compound; symmetry; system; functional; remark; result; experiment
Rb2TlNO4; Imm2; -; DFT-LDA; -; theoretical energy gap 2.78 eV; -
ScPtPdIn; F-43m; -1.2% (111) biaxial strain; HSE06 hybrid DFT; -; theoretical energy gap 0.00 eV; -
Ti7InN2; Fm-3m; -; AM05; -; average DOS within approximately ±0.2 eV of the Fermi level 1.074 states/eV per atom; -
Mg4ZnO5; Immm; -; r2SCAN meta-GGA; -; volume per atom 9.3 A^3/atom; -
Cr2Mn; Cmcm; +0.8% (010) biaxial strain; HSE06 hybrid DFT; -; "average DOS within approximately ±0.2 eV of the Fermi level 0.689 states/eV per atom; energy relative to the unstrained structure 2.351 meV atom⁻¹; average in-plane normal stress (+ tensile, − compressive) 4.335 GPa"; -
K2NaIrH6; Fm-3m; -; HSE06 hybrid DFT; -; theoretical energy gap 3.84 eV; -
YLaSi2; Amm2; -; PET-OMat-S (machine-learned potential); -; volume per atom 23.8 A^3/atom; -
Pd3Ni3Ge2Si; P-62m; -; MACE-MPA-0 (machine-learned potential); -; lowest zone-centre optic mode frequency (negative when imaginary) 95.10 cm-1; -
ε-cobalt monosilicide; -; -1.5% strain applied along the [111] axis; r2SCAN meta-GGA; -; "a 4.373 Å; theoretical density 6.913 g/cc; average distance from each atom to its closest neighbor 2.290 Å; minimum distance from Co to its nearest neighbors 2.265 Å; first-shell Co bond distance (max.) 2.717 Å; mean transverse strain ε_trans 0.409 %"; "unstrained CoSi (FeSi type (B20), P213): a = 4.447 Å (X-ray diffraction); unstrained CoSi (cubic, P213): density = 6.6 g/cm³"
Ga4Al3N5AsP; Cm; -; HSE06 hybrid DFT; doubtful: it includes the strain energy of another functional's geometry; E_form -0.56 eV per atom; -
Bi2S3 (bismuth sulphide); R-3c; -; GGA-PBEsol; -; lowest zone-centre optic mode frequency (negative when imaginary) 45.06 cm-1; -
MgTaRu2; P4/mmm; -; HSE06 hybrid DFT; -; E_form -0.52 eV per atom; -